We ran HSE06 on caesium nitrite (space group Imm2, orthorhombic) and found that its calculated energy band gap is 4.4 eV. We ran r2SCAN on LaZrN₂ (space group P4/nmm, tetragonal) and found that its calculated energy band gap is 0.0 eV.